First-principles data

With r2SCAN+U, we obtain for Lu2CoHfO6 (space group P21/c) (remark: the magnetic order is undecided) a site magnetic moment (max.) of 2.60 μ_B, a saturation magnetization of 0.29 T and a min(E<sub>non</sub>-FM) − E<sub>FM</sub> of 0.0 meV per magnetic atom.